Calculated properties

1. ordered Ga₀.₂₅Al₀.₇₅Sb₀.₅As₀.₅ [Amm2, no. 38]: r2SCAN+D3(BJ) (remark: doubtful: it includes the strain energy of another functional's geometry) energy of mixing from GaAl3As4 and GaAl3Sb4 in the Amm2 structure 36.34 meV/atom